First-principles data

Ti diffusion along the Σ3 (112)[1-10] symmetric tilt grain boundary in bcc Mo / DFT-PBEsol (remark: the same calculation in r2SCAN missed its lab check) / Ti_Mo–V_Mo pair migration barrier along [1-10] 1.37 eV / Ti_Mo–V_Mo pair migration barrier along [11-1] 1.23 eV